First-principles data

CaInAl [Pnma, No. 62] by DFT (r2SCAN) -> magnetic moment 0.00 μ_B/atom
CaTiPd2 [P4/mmm, No. 123] by DFT (r2SCAN) -> calculated band-gap energy 0.00 eV
Sn3SeS2 [Ama2, No. 40] by DFT (r2SCAN) (remark: without LO-TO splitting) -> highest-frequency Γ mode without LO–TO splitting 250 cm^-1
LuY2BeB5 [Amm2], compare: mixture by PBEsol against the same mixture -> ΔE vs. competing-phase mixture (PBEsol) 71 meV per atom
SrPbSn [Cmcm, No. 63] by r²SCAN+rVV10 -> D_calc 7.28 g cm⁻³, atomization energy per atom 3.31 eV atom⁻¹, N(E_F) 0.539 per eV per atom
KZnSb [P4/nmm, No. 129], temperature: 300 by PET-OMat, anharmonic (SCPH), static frequency at 300 K, on a structure that the potential relaxed and DFT didn't -> static frequency of the lowest-lying zone-centre optic mode at 300 K by SCPH with a machine-learning interatomic potential 47 cm^-1
Y2O3 [R-3c, No. 167] by Slack's formula on r²SCAN's elastic constants -> Slack-model lattice thermal conductivity κ_L at 300 K 8.8 W/(m K); vs measured: Y2O3 (Ia-3): thermal conductivity = 13.5 W/(m K) (approximate value)
Sc2IrH2 [I4/mmm, No. 139] by phonons alone in PBEsol, at 300 K -> 300 K mean free path of conduction electrons 18.6 nm